Simulation summary

With r²SCAN, we obtain for ZrTi2Ni4As4 [Pm] a ⟨q_Bader⟩(Zr) of 1.65 e, a ⟨q_Bader⟩(Ti) of 1.42 e, a ⟨q_Bader⟩(Ni) of -0.19 e and a ⟨q_Bader⟩(As) of -0.93 e.
Calculations on V₂AgBr₆ [#162] with r²SCAN+U+rVV10 yield a ⟨q_Bader⟩(Ag) of 0.58 e, a ⟨q_Bader⟩(V) of 1.50 e and a ⟨q_Bader⟩(Br) of -0.60 e.
With r²SCAN, we obtain for Zn₃PtMg₂ [#166] a ⟨q_Bader⟩(Mg) of 1.58 e, a ⟨q_Bader⟩(Pt) of -2.11 e and a ⟨q_Bader⟩(Zn) of -0.35 e.
Calculations on ordered W₀.₅Mo₀.₅Si₂ [#123] with r²SCAN yield a ⟨q_Bader⟩(W) of 0.11 e, a ⟨q_Bader⟩(Mo) of 0.15 e and a ⟨q_Bader⟩(Si) of -0.07 e.